Simulation summary

r2SCAN+rVV10 predicts that a surface Mg atom (bonded to 5 O, and to Cl of the adsorbate; 0.1 Å above the adsorbate-free surface's top heavy atom; one of 4 alike) beside intact adsorbed TaCl5 on clean MgO(100) (coverage 0.71 per nm²) (remark: a bond of the surface opens) has a shortest Mg–O bond of 2.01 angstrom, a longest Mg–O bond length of 2.33 angstrom and a Mg–Cl bond length to the adsorbate of 2.60 angstrom.